1. CuPd2As (Fm-3m, #225): PBEsol+DMFT maximum dynamically screened moment of a d shell in the paramagnetic state 0.014 μB, largest unscreened (instantaneous) d-shell local moment 0.707 μB
2. AlNiIrZr(110) surface (F-43m, #216), 4.4 Å film: PBEsol+DMFT maximum dynamically screened moment of a d shell in the paramagnetic state 0.054 μB, largest unscreened (instantaneous) d-shell local moment 1.012 μB, quasiparticle mass enhancement 1.087
3. AlCo2Ti (Imm2, #44): PBEsol+DMFT maximum dynamically screened moment of a d shell in the paramagnetic state 0.161 μB, largest unscreened (instantaneous) d-shell local moment 1.623 μB, quasiparticle mass enhancement 1.316
4. Au7Pd (Fm-3m, #225), substitutional silver on the gold site (Ag(Au)) (next to 12 Au), 3.57% Ag: PBEsol+DMFT maximum dynamically screened moment of a d shell in the paramagnetic state 0.015 μB, largest unscreened (instantaneous) d-shell local moment 0.600 μB
5. CrKS2 (P-3m1, #164): PBEsol+DMFT maximum dynamically screened moment of a d shell in the paramagnetic state 3.144 μB, largest unscreened (instantaneous) d-shell local moment 3.345 μB
6. Ni2Pt, (001)-oriented film, about 11 Å thick: PBEsol+DMFT maximum dynamically screened moment of a d shell in the paramagnetic state 0.613 μB, largest unscreened (instantaneous) d-shell local moment 1.066 μB, quasiparticle mass enhancement 2.235
7. NbS2 (R-3m, #166): PBEsol+DMFT maximum dynamically screened moment of a d shell in the paramagnetic state 0.151 μB, largest unscreened (instantaneous) d-shell local moment 1.675 μB, quasiparticle mass enhancement 1.117
8. CaFe4Sb12 (Im-3), As substituting for Sb, 1 in 24: PBEsol+DMFT maximum dynamically screened moment of a d shell in the paramagnetic state 0.582 μB, largest unscreened (instantaneous) d-shell local moment 1.716 μB
9. NiMn2RhSe8 (C2/m, #12): PBEsol+DMFT (remark: not the ground state) maximum dynamically screened moment of a d shell in the paramagnetic state 3.114 μB, largest unscreened (instantaneous) d-shell local moment 3.359 μB
10. NiAl2O4 (I41/amd), Rh substituting for Al, 1 in 8: PBEsol+DMFT maximum dynamically screened moment of a d shell in the paramagnetic state 1.906 μB, largest unscreened (instantaneous) d-shell local moment 1.933 μB
11. Co2IrTi3 (P4/mmm, #123): PBEsol+DMFT maximum dynamically screened moment of a d shell in the paramagnetic state 0.499 μB, largest unscreened (instantaneous) d-shell local moment 1.627 μB
12. Zr2N2O (Immm, #71), substitutional vanadium on the zirconium site, under +3% of biaxial strain in the (100) plane (on the ordered crystal's own axes), 25% V: PBEsol+DMFT maximum dynamically screened moment of a d shell in the paramagnetic state 0.975 μB, largest unscreened (instantaneous) d-shell local moment 1.646 μB
13. HfCoNiGa (F-43m): PBEsol+DMFT maximum dynamically screened moment of a d shell in the paramagnetic state 0.493 μB, largest unscreened (instantaneous) d-shell local moment 1.462 μB, quasiparticle mass enhancement 1.661
14. Fe5Ni (C2/m), (010) surface, 7.3 Å film: PBEsol+DMFT (remark: not the ground state) maximum dynamically screened moment of a d shell in the paramagnetic state 2.430 μB, largest unscreened (instantaneous) d-shell local moment 2.703 μB
15. Pt4MnLa2Si3 (P-4m2, #115), neutral lanthanum self-interstitial (La(i)), 30-atom cell: PBEsol+DMFT (remark: not the ground state) maximum dynamically screened moment of a d shell in the paramagnetic state 3.669 μB, largest unscreened (instantaneous) d-shell local moment 3.807 μB
16. Pd2Mo (I4/mmm, #139), neutral oxygen at an interstitial site (O(i)), 27-atom cell: PBEsol+DMFT maximum dynamically screened moment of a d shell in the paramagnetic state 0.154 μB, largest unscreened (instantaneous) d-shell local moment 1.809 μB
17. YMnNi4 (F-43m), Ca substituting for Y, 1 in 4: PBEsol+DMFT maximum dynamically screened moment of a d shell in the paramagnetic state 3.866 μB, largest unscreened (instantaneous) d-shell local moment 3.956 μB
18. WMoSe2Te2 (P-3m1), Br substituting for Te (site 2 of 2), 1 in 16: PBEsol+DMFT maximum dynamically screened moment of a d shell in the paramagnetic state 0.108 μB, largest unscreened (instantaneous) d-shell local moment 1.778 μB
19. MnSi2, (001)-oriented film, about 15 Å thick, with Au for the outermost Si: PBEsol+DMFT maximum dynamically screened moment of a d shell in the paramagnetic state 1.510 μB, largest unscreened (instantaneous) d-shell local moment 2.374 μB, quasiparticle mass enhancement 2.614
20. CoTlCl3(10-10) surface (P63/mmc, #194), 11.7 Å film: PBEsol+DMFT maximum dynamically screened moment of a d shell in the paramagnetic state 2.865 μB, largest unscreened (instantaneous) d-shell local moment 2.890 μB
21. CoFe5Mn2 (I4/mmm, #139), substitutional aluminum on the cobalt site (Al(Co)), 1 in 4: PBEsol+DMFT maximum dynamically screened moment of a d shell in the paramagnetic state 3.062 μB, largest unscreened (instantaneous) d-shell local moment 3.366 μB
22. WNb2S6 (C2/m, #12): PBEsol+DMFT maximum dynamically screened moment of a d shell in the paramagnetic state 0.087 μB, largest unscreened (instantaneous) d-shell local moment 1.664 μB, quasiparticle mass enhancement 1.039
23. Ni4Pt3Co (P4/mmm, #123): PBEsol+DMFT maximum dynamically screened moment of a d shell in the paramagnetic state 1.501 μB, largest unscreened (instantaneous) d-shell local moment 1.842 μB
24. fluorite-type NiSi2, substitutional rhenium on the silicon site (Re(Si)), 1 in 32: PBEsol+DMFT maximum dynamically screened moment of a d shell in the paramagnetic state 0.037 μB, largest unscreened (instantaneous) d-shell local moment 0.978 μB
25. Mn2TaGe(110) surface (Fm-3m, #225), 8.3 Å film: PBEsol+DMFT maximum dynamically screened moment of a d shell in the paramagnetic state 2.961 μB, largest unscreened (instantaneous) d-shell local moment 3.267 μB
26. Fe3Ge (Pm-3m, #221): PBEsol+DMFT maximum dynamically screened moment of a d shell in the paramagnetic state 1.747 μB, largest unscreened (instantaneous) d-shell local moment 2.306 μB
27. BaMnWO6 (P312): PBEsol+DMFT maximum dynamically screened moment of a d shell in the paramagnetic state 2.947 μB, largest unscreened (instantaneous) d-shell local moment 3.150 μB
28. Ga2MnTa3C2 (P3m1, #156), substitutional zirconium on the tantalum site (Zr(Ta)) (site 2 of 3), 1 in 12: PBEsol+DMFT maximum dynamically screened moment of a d shell in the paramagnetic state 2.355 μB, largest unscreened (instantaneous) d-shell local moment 2.888 μB
29. NiPt2Co(100) surface (I4/mmm, #139), 7.5 Å film: PBEsol+DMFT maximum dynamically screened moment of a d shell in the paramagnetic state 1.880 μB, largest unscreened (instantaneous) d-shell local moment 2.015 μB
30. α′-FeCo: PBEsol+DMFT maximum dynamically screened moment of a d shell in the paramagnetic state 2.321 μB, largest unscreened (instantaneous) d-shell local moment 2.622 μB
31. MoNb6TaC4 (P3m1, #156), neutral tantalum antisite on the molybdenum site (Ta(Mo)), 48-atom cell: PBEsol+DMFT maximum dynamically screened moment of a d shell in the paramagnetic state 0.093 μB, largest unscreened (instantaneous) d-shell local moment 1.746 μB
32. Heusler Co2FeGe (Fm-3m, #225), substitutional gallium on the iron site (Ga(Fe)), 1 in 8: PBEsol+DMFT maximum dynamically screened moment of a d shell in the paramagnetic state 2.565 μB, largest unscreened (instantaneous) d-shell local moment 2.756 μB